Calculated properties

[TASK] defect complex of W_Zn and H near the interface of amorphous HfO2 on amorphous InGaZn4O7, at a depth of 0.3 Å in amorphous HfO2 from interface 1 (remark: one site in one model; one charge is only metastable; the glass itself may hold the carrier; the passivant doesn't stay bonded at the defect; includes a wider rearrangement of the stack; the same calculation in HSE06 missed its lab check): ε(+4/+3) − E_VBM, a-InGaZn4O7 = 2.54 eV
[HSE06] substitutional C on an O site near the amorphous Al2O3/amorphous InGaZn4O7 interface, at a depth of 6.6 Å in amorphous InGaZn4O7 from interface 1 (remark: one site in one model; a metastable level; includes a wider rearrangement of the stack; this method missed its lab check): ε(+3/+2) − E_VBM, a-InGaZn4O7 = 1.45 eV